amorphous SiO2 with 4.1 OH per nm², Cl atom (in C3H7Cl2Si; bonded to Si; one of 2 alike) of the adsorbed product of the step O-H* + Si(nPr)Cl3 → O-Si(nPr)Cl2* + HCl, coverage 0.69 per nm²; r2SCAN ΔSCF on r2SCAN+rVV10 geometries (remark: its lab check passed, but had no case like this; one small patch, and a learned potential made the glass; the surface is metastable, as it has a lower form; the product may have lower forms); chlorine 2p3/2 ionisation energy referred to the adsorbate-free surface's vacuum level after calibration against a single measured line: 205.78 eV
gas-phase dissociative electron attachment e⁻ + Ir(acac)(cod) → Ir(cod)⁻ + acac, acac: acetylacetonato, cod: 1,5-cyclooctadiene; PBE0-D3(BJ)//ωB97X-D3(BJ) (remark: not checked against measurements); E<sub>th</sub> (thermochemical, 0 K): 4.63 eV
the gas-phase dissociative electron attachment e⁻ + PH2(NHMe) → PH(NHMe) + H⁻; PBE0-D3(BJ)//ωB97X-D3(BJ) (remark: not checked against measurements); E<sub>th</sub> (thermochemical, 0 K): 2.47 eV
clean ruthenium (0001) surface, reaction [C11H19O2]* + HfCp(NMe2)3 → NMe2* + [C11H19O2]Hf(C5H5)(NMe2)2* (HfCp(NMe2)3 = (cyclopentadienyl)tris(dimethylamido)hafnium) at a full inhibitor layer of 2,2,6,6-tetramethyl-3,5-heptanedione (enol) (bound by Hthd → C11H19O2* + ½ H2; 1.9 per nm²), 1.57 nm² supercell, gas pressure 10 Pa; transition-state theory on r2SCAN+rVV10 (remark: not checked against measurements; from a constrained structure, not a true saddle; the final products' energy is unknown; with estimated vibrations); lg(r<sub>net</sub> / s⁻¹) per site, competing pathways excluded, T = 150 °C: -32.9; lg(r<sub>net</sub> / s⁻¹) per site, competing pathways excluded, T = 250 °C: -27.9; lg(r<sub>net</sub> / s⁻¹) per site, competing pathways excluded, T = 350 °C: -24.5
clean Si(001)-(2×1) surface, band of the umbrella of CH3 bonded to Si (one mode per cell) at the reacting site after the step SiH3CH3(g) → SiH2CH3* + H* (at neighbouring atoms of two dimers in one row (bare Ge and bare Ge)), computational cell 2.4 nm² in area; DFT (PBEsol) (remark: not checked against measurements; the product may have lower forms); IR intensity per cell with the field normal to the surface: 1.5 km/mol
[CuO(H<sub>2</sub>O)<sub>4</sub>]⁺ in aqueous solution, square pyramidal, triplet; ωB97M-V/SMD//B3LYP-D4 with no outer waters; HOMO energy: -10.120 eV; LUMO energy (may be a diffuse state): -0.915 eV; implicit solvation energy: -357.7 kJ mol⁻¹; magnitude of the dipole moment with the center of mass as origin: 7.98 D
isolated neutral In–Lu diatomic system, Φ = V/V<sub>C</sub>, with V<sub>C</sub> the bare-nucleus Coulomb repulsion, lowest electronic state found; scalar-relativistic r2SCAN (remark: not checked against measurements); screening function at an interatomic distance of 2.6 Å: -6.93e-05
cubic AlRu [#221], isolated 1.04 nm thick (100) slab, conduction along [011] at 300 K, ordered array of 5.6 nitrogen adatoms per nm² on the upper face of 7 atomic layers ending in aluminum on both sides; PBEsol on rescaled r2SCAN geometries (remark: not checked against measurements); Sharvin conductance per width G<sub>Sh</sub>/W at a Fermi-level offset of -0.2 eV: 10.7 G₀/nm; Sharvin conductance per width G<sub>Sh</sub>/W at a Fermi-level offset of -0.1 eV: 9.17 G₀/nm; Sharvin conductance per width G<sub>Sh</sub>/W at a Fermi-level offset of +0.1 eV: 6.96 G₀/nm; Sharvin conductance per width G<sub>Sh</sub>/W at a Fermi-level offset of +0.2 eV: 6.63 G₀/nm
splitting of a free SiHBrI molecule into neutral SiBrI and H fragments; PBE0-D3(BJ)//ωB97X-D3(BJ) (remark: not checked against measurements); D_0: 2.12 eV
InF<sub>3</sub>(01-12), reaction In* + 3 F* → In vacancy + InF3(g) at a top In atom (originally bonded to 6 F), periodic surface cell, 1.17 nm² in area; ωB97M-V//r2SCAN+rVV10 (remark: not checked against measurements); energy required for desorption of the etch product: 4.89 eV
SiH<sub>2</sub>Cl<sub>2</sub> adsorbate on TaSi<sub>2</sub>(10-12), Si-terminated; rev-vdW-DF2 (remark: some starts fell apart, so it may be short-lived); d<sub>min</sub>(Si_ads-Si_surf): 2.67 Å; nearest surface Ta distance from adsorbate Si: 2.67 Å; nearest surface Ta distance from adsorbate H: 1.90 Å; longest Cl–Si bond in the adsorbed species: 2.12 Å; longest Si–H bond in the adsorbed species: 1.71 Å
Al<sub>2</sub>O<sub>3</sub> (amorphous, 7.2 surface OH per nm²), surface Al atom (bonded to 5 O, and to O of the adsorbate; 1.9 Å below the adsorbate-free surface's top heavy atom) beside intact adsorbed SiMe3(OEt), at a coverage of 0.90/nm²; r2SCAN+rVV10 (remark: one small patch, and a learned potential made the glass; the surface is metastable, as it has a lower form); distance from Al to its nearest bonded O neighbour: 1.83 Å; maximum Al–O bond length: 2.17 Å; Al–O(ads) bond length: 1.99 Å
beta-Ga<sub>2</sub>O<sub>3</sub> [#12], Mn substitutional on Ga, charge +1, spin 3/2, on the Ga site with 6 O at a mean 2.00 Å, about Cs symmetry, nucleus: Ga with 6 O at 1.92 to 2.13 Å, 3.1 Å from the atom with the most spin, mean of 2 alike; HSE06 hybrid DFT; ⁶⁹Ga quadrupolar coupling constant C<sub>Q</sub>: 10.8 MHz; asymmetry parameter η: 0.70; Voronoi atomic spin population ρ: 0.003 electrons; local s-channel spin population (PAW-sphere projection): 0.002 electrons; p-orbital spin population in the atom's PAW sphere: 0.002 electrons
amorphous Si<sub>3</sub>N<sub>4</sub> with surface densities of 4.3 NH<sub>2</sub> and 4.3 NH per nm², reaction [C5HF6O2]* + Ru(tmm)(CO)3 → [C5HF6O2]Ru(tmm)(CO)2* + CO (Ru(tmm)(CO)3 = tricarbonyl(trimethylenemethane)ruthenium) at a full inhibitor layer of hexafluoroacetylacetone (enol) (bound by Hhfac + NH2* → C5HO2F6* + NH3; 1.7 per nm²), less one molecule per cell,, 1.16 nm² supercell, gas pressure 10 Pa; transition-state theory on ωB97M-V//r2SCAN+rVV10 (remark: not checked against measurements; its edge-sharing tetrahedra may be unusually reactive; one patch of a glass that a learned potential made; the slab has a lower form; with estimated vibrations); lg(r<sub>net</sub> / s⁻¹) per site, competing pathways excluded, T = 150 °C: -13.5; lg(r<sub>net</sub> / s⁻¹) per site, competing pathways excluded, T = 250 °C: -11.1; lg(r<sub>net</sub> / s⁻¹) per site, competing pathways excluded, T = 350 °C: -9.4
monoclinic P21/c ZrO<sub>2</sub> with Ce replacing 12.5% of the cations, the Ce filling neighbouring cation planes one after another, normal to the polar phase's c axis, fully relaxed Zr<sub>28</sub>Ce<sub>4</sub>O<sub>64</sub> supercell; r2SCAN meta-GGA (remark: not checked against measurements); energy referenced to the polar Pca21 structure: -23.9 meV per formula unit
amorphous multicomponent oxide with In, Ga and Zn cations in a mole ratio of 2:1:2, O atom (bonded to 2 In and 2 Zn; 2.79 Å from the defect) at an O vacancy (charge +2; the missing O was bonded to 1 Ga and 3 Zn; nearest metals Ga at 2.1 Å, Zn at 2.2 Å, Zn at 2.3 Å, Zn at 2.7 Å and Zn at 3.2 Å); r2SCAN meta-GGA (remark: such values missed their lab check; a learned potential made the glass; includes a lasting rearrangement of the glass); C_Q (e²qQ/h) of ¹⁷O: -1.15 MHz; electric field gradient asymmetry parameter: 0.80